Computed values

luzonite AlGa₃As₄ (P4̄3m, cubic), Ru dopant on an Al site (Ru_Al), atomically ordered alloy by DD-RSH-CAM → nearest-neighbor Ru-As distance (charge state -2) 2.43 Å, off-center distance of the Ru dopant, charge state -2 0.00 Å